Calculated properties

Calculations on LuAgCdIn (space group F-43m) with DFT (r2SCAN) yield a total magnetic moment per atom of 0.00 Bohr magnetons per atom.